Calculated properties

S in P-1, at 1.5 GPa | PBEsol+D3 | calculated E_gap 1.99 eV; vs measured: S (native sulfur, Fddd) at ambient pressure: band gap = 2.6 eV (approximate)
YNiMn in Pmma | LDA (remark: doubtful: it includes the strain energy of another functional's geometry) | enthalpy of formation -0.08 eV atom⁻¹
Sr2IrInO6 in C2/m, +1.5% biaxial strain in the (001) plane, other dimensions held | r2SCAN | mean NN distance 2.111 Å | shortest In nearest-neighbour distance 2.157 Å | maximum first-shell bond length around indium 2.170 Å
Ni7GaAs2 in I4/mmm, -1% biaxial strain in the (001) plane | MACE-MPA-0 (machine-learned potential) | strain energy Es 0.771 meV per atom | average in-plane stress (tensile positive) -0.983 GPa
SOI2 in P21/m | rev-vdW-DF2 | volume per atom 29.4 Å^3/atom
Hf3Nb2C3N2 in I4/mmm | N12 | DOS near EF (about ±0.2 eV) 0.325 states/eV per atom
BaSiSb2O8 in C2/m | BEEF-vdW | me* 0.45 m₀
FeCo5 in Cmmm | PET-OMat-S (machine-learned potential) | enthalpy of formation 0.01 eV atom⁻¹
La2CoNiC in P4/mmm | MACE-MPA-0 (machine-learned potential) | lowest optical phonon frequency at Γ (imaginary shown as negative) -44.09 cm⁻¹
Hg3GeS2Se2 in Cmmm, on the lattice of Pb3GeS2Se2 | PBEsol | DOS near EF (about ±0.2 eV) 0.389 states/eV per atom
CsAcSe2 in P63/mmc | r²SCAN+rVV10 | calculated direct gap Eg,dir 2.905 eV
RuGe4 in P3121 | WC | DOS near EF (about ±0.4 eV) 0.430 states/eV per atom